1. ordered Ge0.25Si0.75O2 [P312], 38% unlike-species pairs, P312 ordering: rigid-ion Morse (force field) energy difference ΔE with respect to the P3 ordered configuration -0.863 meV/atom